Simulation summary

Q: What does B2GP-PLYP-D3(BJ)//ωB97X-D3(BJ) give for the gas-phase dissociation SiOI → SiO + I (remark: not checked against measurements)?
A: The bond dissociation energy at 0 K is 0.57 eV.

Q: What does PBE0-D3(BJ)//ωB97X-D3(BJ) give for the gas-phase dissociation B(OiPr)2 → B(OiPr) + OiPr (remark: not checked against measurements)?
A: The bond dissociation energy at 0 K is 3.80 eV.

Task: estimate the CCSD(T)//ωB97X-D3(BJ) result for the reaction MoO<sub>2</sub>I<sub>2</sub>(g) → MoO<sub>2</sub>I(g) + I(g) (remark: not checked against measurements; some of this molecule's thresholds have a large triples correction).
Answer: bond dissociation energy at 0 K 2.87 eV

Task: estimate the CCSD(T)//ωB97X-D3(BJ) result for the gas-phase dissociation TMDSO → (CH3)2SiHOSi(CH3)2 + H (parent molecule: 1,1,3,3-tetramethyldisiloxane) (remark: not checked against measurements).
Answer: bond dissociation energy at 0 K 4.03 eV

Q: What does CCSD(T)//ωB97X-D3(BJ) give for the gas-phase dissociation InMeCl → InCl + CH3 (remark: not checked against measurements)?
A: The bond dissociation energy at 0 K is 0.52 eV.

Q: What does CCSD(T)//ωB97X-D3(BJ) give for the gas-phase dissociation SiMe2(OH) → SiMe2 + OH (remark: not checked against measurements)?
A: The bond dissociation energy at 0 K is 4.29 eV.

Q: What does ωB97M-V//ωB97X-D3(BJ) give for the gas-phase dissociation YCl3(SMe2) → YCl3 + Me2S (remark: not checked against measurements)?
A: The bond dissociation energy at 0 K is 1.26 eV.

Q: What does ωB97M-V//ωB97X-D3(BJ) give for the reaction BF(OH)<sub>2</sub>(g) → B(OH)<sub>2</sub>(g) + F(g) (remark: not checked against measurements)?
A: The bond dissociation energy at 0 K is 7.26 eV.

Q: What does B2GP-PLYP-D3(BJ)//ωB97X-D3(BJ) give for the gas-phase dissociation GeCpCl3 → GeCpCl2 + Cl (remark: not checked against measurements)?
A: The bond dissociation energy at 0 K is 3.94 eV.

Task: estimate the ωB97M-V//ωB97X-D3(BJ) result for the reaction BHCl(g) → BCl(g) + H(g) (remark: not checked against measurements).
Answer: bond dissociation energy at 0 K 2.60 eV

Q: What does r2SCAN-D4//ωB97X-D3(BJ) give for PH → P + H (gas phase) (remark: not checked against measurements)?
A: The bond dissociation energy at 0 K is 3.11 eV.

Task: estimate the ωB97M-V//ωB97X-D3(BJ) result for the gas-phase dissociation AlMePh → AlPh + CH3 (remark: not checked against measurements).
Answer: bond dissociation energy at 0 K 1.77 eV